Computed values

Crystal & Symmetry & measured & Method & Result \\
\hline
tetragonal MgAl2SiN4 & I-42m & - & r²SCAN & convex hull distance ΔE_hull 43 meV per atom; atomization energy per atom 5.55 eV atom⁻¹; density ρ 3.21 g cm⁻³ \\
Li4PbO4 & Cmcm & density = 4.98 g/cm³ (orthorhombic) & r²SCAN & convex hull distance ΔE_hull 0.0 meV per atom; atomization energy per atom 4.02 eV atom⁻¹; density ρ 5.08 g cm⁻³; heat of formation with spin-orbit effects included -1.721 eV atom⁻¹ \\
orthorhombic silver nitrite (AgNO2) & Imm2 & density = 4.453 g/cm³ (orthorhombic, 299 K) & r²SCAN+rVV10 & convex hull distance ΔE_hull 103 meV per atom; atomization energy per atom 3.60 eV atom⁻¹; density ρ 4.99 g cm⁻³ \\
ZnMnCr4S8 & F-43m & - & r²SCAN & convex hull distance ΔE_hull 1 meV per atom; atomization energy per atom 4.11 eV atom⁻¹; density ρ 3.83 g cm⁻³ \\